LiRuO3 (R3c) by r2SCAN → bulk modulus B_0 160 GPa